Calculated properties

bare Al(111), C atom (in C6H14N; bonded to H, N and 2 C; one of 2 alike) of the adsorbed product of the step SiH3(NiPr2) → SiH3* + NiPr2*, coverage 0.91 per nm²
functional: r2SCAN on r2SCAN+rVV10 geometries
remark: the product may have lower forms
Bader charge of C (ground state): 0.41 e
Bader charge of C (with the core hole, counting its charge): -0.69 e
adsorbate's gain of Bader electrons with the core hole (which overstates the charge transfer): 0.42
range of the initial-state C 1s shifts over the like atoms (highest less lowest): 0.17 eV

Ta2AlC (P6_3/mmc), boron interstitial, most stable site, B replaces C and kicks it off its lattice site, B bonded to 6 Ta, displaced C off-lattice, B from B2H6 releasing H2
functional: RPBE on rescaled r2SCAN geometries
remark: not checked against measurements; the lowest interstitial has a host atom off its site, which may take a high barrier to reach; in the undisturbed crystal it would dissolve less, bind to vacancies more strongly and perhaps move faster
solution energy (without zero-point energy): 1.10 eV
solution energy (with zero-point energy from r2SCAN): 0.80 eV

IrCp(CO)2 adsorbed on Ir(111) precovered with 1.9 (Cp) per nm², surface cell area 1.61 nm²
functional: r2SCAN+rVV10//rev-vdW-DF2
remark: the same calculation in rev-vdW-DF2 missed its lab check on clean surfaces; an adsorbate's ring lies on the surface, and has nearly left its metal; the layer has a lower arrangement that the search missed
adsorption energy (negative if bound): -3.61 eV
change in adsorption energy from the clean surface (positive if weaker): 0.47 eV

H-terminated Ge(110) except at the reaction site, reaction Ga(CH3)2* + H* → GaCH3* + CH4(g) (elimination from an adsorbed fragment; the group's CH3 leaves with the other site's H) at two bonded surface atoms (Ge-Ga(CH3)2 and Ge-H), 1.36 nm² surface cell
functional: RPBE//r2SCAN+rVV10
remark: not checked against measurements
reaction energy (to the separated products): -0.01 eV
reaction energy (to the adsorbed products, before desorption): 0.09 eV
desorption energy of the gaseous product: -0.10 eV

wurtzite gallium nitride (P6_3mc), nitrogen interstitial complexed with a substitutional iron impurity at the gallium site, charge 0, Cs symmetry, local vibrational mode: the 3rd highest of 4, in a phonon gap
functional: r²SCAN
remark: its lab check passed, but had no case like this
isotope shift of the harmonic wavenumber (¹⁵N in place of ¹⁴N at the defect's N): -4.3 cm-1
isotope shift of the harmonic wavenumber (¹⁵N in place of ¹⁴N at an N 1.32 Å from the defect's N): -7.0 cm-1

clean (101) face of TiO2 in the anatase structure, C atom (bonded to 2 H, C and Al; one of 2 alike) of intact adsorbed AlEt3, areal coverage of 0.86 per square nanometer
functional: r2SCAN ΔSCF on r2SCAN+rVV10 geometries
remark: its lab check passed, but had no case like this; at best metastable, as a reacted form is lower
core-level C 1s binding energy (from the vacuum level of the adsorbate-free surface, calibrated to one measured line): 288.12 eV

bilayer of MoSiGeN4 (N-Si-N-Mo-N-Ge-N from the bottom) on MoSiGeN4 (N-Ge-N-Mo-N-Si-N from the bottom) in AbBcBbA CbBaBbC stacking, anion positions in capital letters, lowest atomic plane first
functional: optB86b-vdW
remark: not checked against measurements
energy relative to AbBcBbA BaAcAaB stacking: 47.77 meV per unit cell
interlayer spacing between the facing atomic planes: 3.124 Å
interlayer shear mode of rigid layers: 8.3 cm-1
interlayer breathing mode of rigid layers: 27.9 cm-1

SiGe (F-43m) with Cd replacing 3.12% of the Si atoms (7.3×10²⁰ cm⁻³), neutral dopants arranged periodically in an ordered alloy, fixed undoped r2SCAN cell, without spin-orbit interaction
functional: TASK on r2SCAN geometries
remark: not checked against measurements; its carriers are neither clearly free nor bound
shift of the conduction band edge on doping (aligned at the host's cores): 0.077 eV
spectral weight kept by the conduction band edge: 96 %
share of the conduction band edge on Cd: 0.8 %
spin splitting of the conduction band edge (minority minus majority): 0.002 eV